First-principles data

crystal; symmetry; method; calculated smallest direct gap [eV]
LuTaN2O; Fmm2; HSE06 hybrid DFT; 2.996